Crystal; Space group; Case; Functional; Remark; Result
Zr4Nb4AlGa3; Amm2; -; PET-MAD-S 1.6 (machine-learned potential); -; mean atomic volume 19 A^3/atom
K2TeSOF4; Cm; -; r2SCAN+D4; -; calculated electronic band gap 2.6 eV
CGe2Si2; Imm2; -; PBEsol; -; ΔHf 0.4 eV atom⁻¹
CuSiO3; Pmma; +1% biaxial strain in the (001) plane, other dimensions held; r2SCAN+D3(BJ); not the ground state; lowest Γ-point phonon frequency excluding acoustic modes (imaginary reported as negative) 38.37 cm⁻¹
B2AsP; Cm; -; r2SCAN+D3(BJ); -; mean atomic volume 12 A^3/atom
Mg3Pd6Ag2Au; C2/m; -; PET-OMAD-S (machine-learned potential); -; "modulus of rigidity (Hill average) 49.72 GPa; Hill-averaged Young's modulus 132.4 GPa; ω_max(Γ) of the simulation cell 257.8 cm⁻¹; excess enthalpy over a mechanical mixture of P4/mmm MgPd2Ag and P4/mmm MgPd2Au -0.770 meV/atom; Poisson's ratio from the Hill-averaged bulk and shear moduli 0.331; speed of sound (longitudinal, polycrystalline) 4.422 km/s"
CaInAuAl; Cmc2_1; -; r2SCAN+SOC; -; density of states within about 0.2 eV of the Fermi energy 0.325 states/eV per atom
W2MoC2Si; Amm2; -; r²SCAN; -; ΔHf 0.0 eV atom⁻¹
TaNi6Al; P4/mmm; -; PBEsol+DMFT; -; "largest local d moment surviving at long times in the paramagnet 0.034 μB; maximum equal-time d-shell moment 1.030 μB; quasiparticle mass renormalization 1.233"
Hf3C; Immm; -; r²SCAN; without LO-TO splitting; highest phonon wavenumber at q = 0 (without LO–TO splitting) 596 cm⁻¹
KRbPdO2; C2/m; -; r²SCAN; -; ΔHf -1.1 eV atom⁻¹
RhAg4; I4/m; -2.4% [001] uniaxial strain; PET-OMat-S (machine-learned potential); without LO-TO splitting; highest phonon wavenumber at q = 0 (without LO–TO splitting) 164 cm⁻¹